Computed values

Task: estimate the HSE06 ΔSCF result for an O atom (bonded to 3 Hf at 2.02 to 2.15 Å; 0.5 Å from the defect's centre; 2.3 Å into the amorphous HfO2 from the interface) at an O vacancy (charge +2; 1.9 Å into the amorphous HfO2 from the interface) in a stack of a-HfO2-coated a-InGaZnO4 (remark: atoms' shifts narrowly missed their lab check; one small model of the interface; includes a wider rearrangement of the stack; atoms move off their sites; the defect has rebonded away from its first site).
Answer: change in the same atom's O 1s binding energy on introducing the defect 1.13 eV

Q: What does r2SCAN ΔSCF give for an O atom (of a hydroxyl; neighbours Zn at 1.96 Å (which has 4 O), In at 2.12 Å (6 O); H at 0.990 Å; 0.99 Å from the defect) at interstitial H (charge -1; as a hydroxyl; nearest metals In at 2.5 Å, Zn at 2.5 Å, In at 2.6 Å, In at 2.7 Å and In at 3.0 Å) in amorphous In-Zn-O with In:Zn = 2:1 (remark: a learned potential made the glass; it may ionize in a larger cell; metals trap two of the electrons, and in HSE06 such forms are almost never as stable as charge +1; without the cell's charged background, about 0.2 eV higher per unit of positive charge)?
A: The O 1s BE shift vs. mean O BE of the defect-free film is 0.45 eV.

Q: What does r2SCAN ΔSCF on r2SCAN+rVV10 geometries give for an O atom (bonded to H and S) of intact adsorbed MeSO3H on clean W(110) surface (at a coverage of 0.88/nm²) (remark: not checked against measurements; at best metastable, as a reacted form is lower)?
A: The core-level O 1s binding-energy shift (relative to O bonded to H and S in gaseous MeSO3H, after adding the adsorbate-free surface's work function) is -2.17 eV, the initial-state part of the O 1s shift (relative to O bonded to H and S in gaseous MeSO3H, after adding the adsorbate-free surface's work function) is 0.77 eV and the final-state (screening) part of the O 1s shift (relative to O bonded to H and S in gaseous MeSO3H, after adding the adsorbate-free surface's work function) is -2.94 eV.

Task: estimate the HSE06 ΔSCF on r2SCAN geometries result for an O atom (neighbours Ga at 1.85 Å (which has 4 O), In at 2.10 Å (4 O), In at 2.49 Å (6 O)) in amorphous InGaZnO_x (In/Ga/Zn molar ratio 4/1/1) (pristine, quenched model 7) (remark: not checked against measurements; a learned potential made the glass).
Answer: O 1s BE shift vs. mean O BE of the defect-free film 0.15 eV

Q: What does r2SCAN ΔSCF give for Zr-site Hf adjacent to Zr-site Hf in monoclinic zirconium oxide [P2_1/c] (charge 0, atom: O with 2 Hf at 2.14 to 2.25 Å and 2 Zr at 2.17 to 2.28 Å, 2.1 Å from the defect) (remark: such values missed their lab check)?
A: The oxygen 1s core-electron binding energy minus its value at the same site in the defect-free lattice is 0.04 eV, the O 1s binding energy minus its site-averaged value in the defect-free lattice is 0.26 eV, the initial-state contribution to the O 1s core-level shift relative to the same site in the perfect crystal is -0.03 eV and the final-state relaxation contribution to the O 1s BE shift from the perfect-lattice value at the same site is 0.07 eV.

Task: estimate the HSE06 ΔSCF result for an O atom (bonded to 2 Si at 1.62 to 1.66 Å with an angle of 136°; 5.9 Å from the defect's centre; 0.2 Å into the amorphous SiO2 from the interface) at interstitial H (charge -1; 0.3 Å into the Si from the interface) in a stack of SiO2/Si(110) interface (remark: atoms' shifts narrowly missed their lab check; one small model of the interface).
Answer: change in the same atom's O 1s binding energy on introducing the defect -0.23 eV

Task: estimate the r2SCAN ΔSCF result for an O atom (of a hydroxyl; neighbours Zn at 1.96 Å (which has 4 O), Zn at 2.00 Å (4 O), Zn at 2.21 Å (5 O); H at 0.976 Å; 0.98 Å from the defect) at interstitial H (charge -1; as a hydroxyl; nearest metals Zn at 2.3 Å, Zn at 2.5 Å, Zn at 2.5 Å, Zn at 2.5 Å and In at 2.8 Å) in amorphous In-Zn oxide (In:Zn = 1:5) (remark: a learned potential made the glass; it may ionize in a larger cell; metals trap two of the electrons, and in HSE06 such forms are almost never as stable as charge +1; includes a lasting rearrangement of the glass; without the cell's charged background, about 0.2 eV higher per unit of positive charge).
Answer: O 1s BE shift vs. mean O BE of the defect-free film 1.40 eV

Task: estimate the HSE06 ΔSCF on r2SCAN geometries result for La-site Hf adjacent to La-site Zr in A-lanthanum(III) oxide (charge 0, on the O site with 4 La at 2.37 to 2.45 Å, atom: O with 1 Hf at 2.08 Å, 1 Zr at 2.18 Å and 2 La at 2.48 to 2.49 Å, 2.1 Å from the defect) (remark: such values missed their lab check).
Answer: oxygen 1s core-electron binding energy minus its value at the same site in the defect-free lattice 0.29 eV and O 1s binding energy minus its site-averaged value in the defect-free lattice 0.42 eV

Task: estimate the PBEsol ΔSCF on HSE06 geometries result for an O atom (bonded to 3 Zr at 2.04 to 2.23 Å; 2.0 Å from the defect's centre; 1.0 Å into the amorphous ZrO2 from the interface) at an O vacancy (charge +2; 1.8 Å into the amorphous ZrO2 from the interface) in a stack of a-ZrO2-coated a-Al2O3 (remark: atoms' shifts narrowly missed their lab check; one small model of the interface; includes a wider rearrangement of the stack).
Answer: change in the same atom's O 1s binding energy on introducing the defect 0.63 eV, O 1s ΔBE, initial-state part (with defect minus without, same atom) 0.57 eV and final-state contribution to the O 1s core-level shift relative to the same atom without the defect 0.06 eV

Q: What does HSE06 ΔSCF on r2SCAN geometries give for O-site F adjacent to a vacancy on the Zr sublattice in zirconium orthosilicate (ZrSiO4) [I4_1/amd] (charge -3, atom: O with 1 Si at 1.59 Å and 1 Zr at 2.06 Å, 2.2 Å from the defect) (remark: such values missed their lab check)?
A: The ΔBE(O 1s) vs. defect-free bulk is -2.07 eV.

Task: estimate the r2SCAN ΔSCF result for an O atom (neighbours Ga at 1.86 Å (which has 5 O), Ga at 1.87 Å (5 O), Zn at 1.93 Å (4 O); 3.87 Å from the defect) at an O vacancy holding one H (charge +1; as H on metal; the missing O was bonded to 3 Ga; nearest metals Ga at 1.6 Å, Ga at 2.2 Å, Ga at 2.7 Å, Zn at 3.2 Å and Ga at 3.5 Å) in amorphous Ga-Zn-O with Ga:Zn = 2:1 (remark: not checked against measurements; a learned potential made the glass; without the cell's charged background, about 0.2 eV higher per unit of positive charge).
Answer: O 1s BE shift vs. mean O BE of the defect-free film -0.17 eV

Task: estimate the RPBE ΔSCF on r2SCAN+rVV10 geometries result for an O atom (in C6H5CoO; bonded to C) of the adsorbed product of the step CoCp(CO)2 → Co(C5H5)(CO)* + CO* on bare Cu(110) (coverage 0.93 per nm²) (remark: not checked against measurements; the product may have lower forms).
Answer: ΔE_B(O 1s) + Φ(adsorbate-free surface), relative to gaseous (C5H5)Co(CO)2, O bonded to C -3.40 eV

Task: estimate the PBEsol ΔSCF on r2SCAN+rVV10 geometries result for an O atom (bonded to Ru, and to Pd of the surface; one of 3 alike) of intact adsorbed RuO4 on clean Pd(111) surface (at a coverage of 0.95/nm²) (remark: not checked against measurements).
Answer: ΔBE(O 1s) vs. O bonded to Ru in RuO4(g) (adsorbate-free surface work function Φ added) -4.14 eV

Q: What does r2SCAN ΔSCF give for an O atom (neighbours Ga at 1.79 Å (which has 4 O), In at 2.11 Å (5 O), In at 2.14 Å (6 O); 3.22 Å from the defect) at an O vacancy with one H 2.5 Å away (charge -1; as H on metal; the missing O was bonded to 2 Ga and 1 Zn; the metals nearest to the vacant site are Ga at 1.4 Å, Zn at 1.6 Å, Ga at 2.9 Å, Ga at 3.4 Å and Zn at 3.4 Å) in amorphous In-Ga-Zn oxide (In:Ga:Zn = 2:3:1) (remark: not checked against measurements; a learned potential made the glass; metals trap two of the electrons, and in HSE06 such forms are almost never as stable as charge +1; without the cell's charged background, about 0.2 eV higher per unit of positive charge)?
A: The O 1s BE shift vs. mean O BE of the defect-free film is -0.11 eV.

Task: estimate the HSE06 ΔSCF on r2SCAN geometries result for an O atom (neighbours Ga at 1.84 Å (which has 4 O), Ga at 1.89 Å (4 O), Zn at 2.01 Å (5 O); 2.53 Å from the defect) at an O vacancy with one H 3.9 Å away (charge -1; as H on metal; the missing O was bonded to 2 In and 1 Ga; the metals nearest to the vacant site are In at 1.6 Å, In at 2.0 Å, In at 2.9 Å, In at 3.5 Å and Ga at 3.5 Å) in amorphous InGaZnO4 of low density (5.24 g/cm³) (remark: not checked against measurements; a learned potential made the glass; metals trap two of the electrons, and in HSE06 such forms are almost never as stable as charge +1; without the cell's charged background, about 0.2 eV higher per unit of positive charge).
Answer: O 1s BE shift vs. mean O BE of the defect-free film 0.18 eV

Q: What does r2SCAN ΔSCF on r2SCAN+rVV10 geometries give for an O atom (bonded to C, and to Co of the surface; one of 2 alike) of intact adsorbed tricarbonyl(1,3-cyclohexadiene)ruthenium on clean Co(0001) surface (at a coverage of 1.19/nm²) (remark: not checked against measurements)?
A: The core-level O 1s binding-energy shift (relative to O bonded to C in gaseous Ru(chd)(CO)3, after adding the adsorbate-free surface's work function) is -3.36 eV, the initial-state part of the O 1s shift (relative to O bonded to C in gaseous Ru(chd)(CO)3, after adding the adsorbate-free surface's work function) is -0.23 eV and the final-state (screening) part of the O 1s shift (relative to O bonded to C in gaseous Ru(chd)(CO)3, after adding the adsorbate-free surface's work function) is -3.13 eV.

Task: estimate the r2SCAN ΔSCF result for an O atom (of a hydroxyl; neighbours In at 2.20 Å (which has 6 O), In at 2.21 Å (5 O); H at 1.002 Å; 1.0 Å from the defect) at interstitial H (charge +1; as a hydroxyl; nearest metals In at 2.4 Å, In at 2.6 Å, Ga at 3.0 Å, In at 3.1 Å and In at 3.3 Å) in amorphous InGaZnO_x (In/Ga/Zn molar ratio 3/2/1) (remark: a learned potential made the glass; without the cell's charged background, about 0.2 eV higher per unit of positive charge).
Answer: O 1s BE shift vs. mean O BE of the defect-free film 0.90 eV

Q: What does r2SCAN ΔSCF on r2SCAN+rVV10 geometries give for an O atom (bonded to O, and to 2 Pt of the surface) of intact adsorbed O2 on clean Pt(111) surface (at a coverage of 0.94/nm²) (remark: not checked against measurements)?
A: The XPS chemical shift of O 1s vs. O bonded to 2 H in H2O(g) (adsorbate-free surface work function added) is -2.82 eV, the O 1s binding-energy shift excluding final-state relaxation, with the pre-adsorption surface work function added (reference: O bonded to 2 H in gas-phase H2O) is 3.84 eV and the final-state (FS) term of the O 1s CLS (ref. O bound to 2 H in H2O gas, adsorbate-free surface WF added) is -6.66 eV.

Task: estimate the r2SCAN ΔSCF result for an O atom (neighbours Ga at 1.87 Å (which has 4 O), Ga at 1.87 Å (4 O), Ga at 1.88 Å (5 O); 3.82 Å from the defect) at an O vacancy holding one H (charge +1; as H on metal; the missing O was bonded to 1 In and 2 Ga; nearest metals Ga at 2.0 Å, In at 2.1 Å, Ga at 2.2 Å, Ga at 3.1 Å and In at 3.6 Å) in amorphous InGaZnO_x (In/Ga/Zn molar ratio 1/4/1) (remark: not checked against measurements; a learned potential made the glass; without the cell's charged background, about 0.2 eV higher per unit of positive charge).
Answer: O 1s BE shift vs. mean O BE of the defect-free film 0.47 eV

Task: estimate the r2SCAN ΔSCF result for an O atom (neighbours Zn at 1.91 Å (which has 4 O), Zn at 1.91 Å (4 O), Zn at 1.95 Å (4 O)) in amorphous Ga-Zn-O with Ga:Zn = 1:2 (pristine, quenched model 4) (remark: not checked against measurements; a learned potential made the glass).
Answer: O 1s BE shift vs. mean O BE of the defect-free film -0.82 eV

Task: estimate the PBEsol ΔSCF on HSE06 geometries result for an O atom (bonded to 2 Si at 1.61 to 1.64 Å with an angle of 124°; 2.4 Å into the amorphous SiO2 from the SiO2/HfO2 interface nearest the channel's lower face) in a stack of HfO2/SiO2 on Si0.5Ge0.5(001) pseudomorphically strained to Si (remark: atoms' shifts narrowly missed their lab check; one small model of the interface; the alloy is an ordered stand-in).
Answer: O 1s core-level shift relative to the mean binding energy inside the amorphous SiO2 on the channel's top face -0.29 eV, O 1s initial-state shift with respect to the average binding energy in the interior of the amorphous SiO2 on top of the channel -0.29 eV and final-state contribution to the O 1s core-level shift relative to the mean line inside the amorphous SiO2 on the upper face of the channel 0.00 eV

Q: What does PBEsol ΔSCF on HSE06 geometries give for an O atom (bonded to 2 Si at 1.60 to 1.62 Å with an angle of 163°; 3.5 Å from the defect's centre; 2.6 Å into the amorphous SiO2 from the Si0.75Ge0.25/SiO2 interface at the channel's lower face) at a Si dangling bond (backed by two Ge and one Si) with P in place of the Si (charge 0; 0.5 Å into the Si0.75Ge0.25 from the Si0.75Ge0.25/SiO2 interface at the channel's lower face) in a stack of HfO2/SiO2 on Si0.75Ge0.25(001) pseudomorphically strained to Si (remark: atoms' shifts narrowly missed their lab check; one small model of the interface; the alloy is an ordered stand-in)?
A: The O 1s XPS chemical shift from the mean line inside the amorphous SiO2 on the top face of the channel in the defect-free stack is -0.03 eV, the initial-state part of the O 1s shift relative to the mean line inside the amorphous SiO2 on the channel's upper face without the defect is 0.02 eV and the screening contribution to the O 1s CLS vs. the mean line in defect-free amorphous SiO2 on the upper face of the channel is -0.05 eV.

Q: What does HSE06 ΔSCF give for an O atom (bonded to 3 Al at 1.83 to 2.13 Å and 1 In at 2.36 Å; 2.3 Å from the defect's centre; 2.0 Å into the amorphous Al2O3 from the interface) at an O vacancy (charge 0; 1.2 Å into the amorphous Al2O3 from the interface) in a stack of a-Al2O3-coated a-In3GaZn2O8 (remark: atoms' shifts narrowly missed their lab check; one small model of the interface)?
A: The change in the same atom's O 1s binding energy on introducing the defect is 0.52 eV.

Task: estimate the r2SCAN ΔSCF on r2SCAN+rVV10 geometries result for an O atom (bonded to 2 H, and to Al of the surface; donating 2 H bonds to F) of intact adsorbed H2O on partially F-terminated AlN(0001) (three F to every four top Al atoms) (at a coverage of 1.00/nm²) (remark: not checked against measurements; the slab has an unscreened polarization field; a bond of the surface opens).
Answer: ΔE_B(O 1s) relative to O bound to 2 H in H2O(g) 0.64 eV, ΔBE_initial(O 1s) vs. O bonded to 2 H in H2O(g) 2.74 eV and screening term in ΔE_B(O 1s) relative to O bound to 2 H in H2O(g) -2.10 eV

Q: What does PBEsol ΔSCF on HSE06 geometries give for an O atom (bonded to 1 H at 0.98 Å, 2 Zn at 1.96 to 2.05 Å and 1 Hf at 2.31 Å; bonded to the added H; 0.8 Å into the amorphous InGaZn4O7 from the interface) at an O vacancy with added 2 H (charge +4; 0.5 Å into the amorphous InGaZn4O7 from the interface) in a stack of a-HfO2-coated a-InGaZn4O7 (remark: atoms' shifts narrowly missed their lab check; one small model of the interface; includes a wider rearrangement of the stack; an unsure alignment; atoms move off their sites; the passivant doesn't stay bonded at the defect; the defect has rebonded away from its first site)?
A: The change in the same atom's O 1s binding energy on introducing the defect is 2.27 eV, the O 1s ΔBE, initial-state part (with defect minus without, same atom) is 1.68 eV and the final-state contribution to the O 1s core-level shift relative to the same atom without the defect is 0.59 eV.

Q: What does r2SCAN ΔSCF give for the O atom (of those within 4 Å) whose 1s level changes most at an O vacancy holding one H (charge -1; with two electrons trapped on metals) in amorphous In-Ga-Zn oxide (In:Ga:Zn = 2:1:3) (remark: not checked against measurements; a learned potential made the glass; without the cell's charged background, about 0.2 eV higher per unit of positive charge; most sites may ionize in a larger cell; some sites aren't minima in HSE06; some sites include a lasting rearrangement of the glass; most sites are probably less stable than at charge +1)?
A: The avg. ΔBE(O 1s) (25 sites, vs. mean O BE of the defect-free film) is -0.33 eV, the lowest O 1s core-level shift among 25 sites, relative to the mean O 1s binding energy of the defect-free film is -1.12 eV, the O 1s core-level binding energy shift relative to the O average in the defect-free film (maximum over 25 sites) is 0.36 eV, the average O 1s chemical shift for oxygen bonded to 1 In, 1 Ga and 2 Zn (3 sites, relative to the mean oxygen binding energy in the defect-free film) is 0.20 eV and the ΔE_B(O 1s) averaged over the 5 sites with a first coordination shell of 1 In and 2 Zn, measured from the mean O value in the film without defects is -0.68 eV.

Q: What does HSE06 ΔSCF on r2SCAN geometries give for Ga-site In adjacent to a native Ga interstitial in β-gallia [C2/m] (charge +3, on the Ga site with 4 O at 1.84 to 1.87 Å and the Ga site with 6 O at 1.94 to 2.07 Å, atom: O with 3 Ga at 1.90 to 2.06 Å and 1 In at 2.22 Å, 2.2 Å from the defect) (remark: such values missed their lab check)?
A: The oxygen 1s core-electron binding energy minus its value at the same site in the defect-free lattice is 1.53 eV and the O 1s binding energy minus its site-averaged value in the defect-free lattice is 1.63 eV.

Task: estimate the PBEsol ΔSCF on r2SCAN+rVV10 geometries result for an O atom (in C2H7O3Si; bonded to O and Si) of the adsorbed product of the step O-SiHMe2* + O3 → O-SiMe2(OOOH)* (earlier: SiH2Me2 binds at O-H and loses H as H2) on α-cristobalite SiO2(101) with 4.9 single silanols per nm² (coverage 0.61 per nm²) (remark: not checked against measurements; the product may have lower forms).
Answer: O 1s binding energy shift relative to O bonded to O in gas-phase O3 -3.34 eV

Q: What does HSE06 ΔSCF on r2SCAN+rVV10 geometries give for an O atom (in OH; bonded to H, and to Si of the surface) of reacted H2O (split into OH (on Si) and H (on C)) on clean (11-20) surface of the 4H polytype of SiC (at a coverage of 0.93/nm²) (remark: not checked against measurements; other products may be lower)?
A: The ΔE_B(O 1s) relative to O bound to 2 H in H2O(g) is -3.43 eV.

Task: estimate the r2SCAN ΔSCF result for Al-site Hf adjacent to a vacancy on the O sublattice in alpha-aluminium oxide [R-3c] (charge -3, atom: O with 2 Al at 1.74 to 1.80 Å and 1 Hf at 2.17 Å, 2.2 Å from the defect) (remark: such values missed their lab check).
Answer: ΔBE(O 1s) vs. defect-free bulk -2.47 eV, initial-state contribution to the O 1s core-level shift relative to the perfect crystal -2.12 eV and final-state contribution to the O 1s core-level shift relative to the perfect crystal -0.35 eV

Q: What does LAK ΔSCF on r2SCAN geometries give for an O atom (neighbours In at 1.99 Å (which has 4 O), In at 2.15 Å (5 O), In at 2.21 Å (5 O); 1.94 Å from the defect) at an O vacancy (charge +2; the missing O was bonded to 3 In; nearest metals In at 1.9 Å, In at 2.0 Å, In at 2.2 Å, In at 3.7 Å and In at 3.9 Å) in amorphous In-Zn-O with In:Zn = 5:1 (remark: not checked against measurements; a learned potential made the glass; without the cell's charged background, about 0.2 eV higher per unit of positive charge)?
A: The O 1s BE shift vs. mean O BE of the defect-free film is 0.39 eV.

Task: estimate the HSE06 ΔSCF result for an added O atom (bonded to 2 Si at 1.61 to 1.63 Å with an angle of 123°; 0.5 Å into the amorphous Si3N4 from the interface) at interstitial O (charge 0; 0.5 Å into the amorphous Si3N4 from the interface) in a stack of SiO2-covered Si3N4 (remark: atoms' shifts narrowly missed their lab check; one small model of the interface; includes this model's interface dipole).
Answer: O 1s binding energy shift relative to the average inside the defect-free amorphous SiO2 -0.72 eV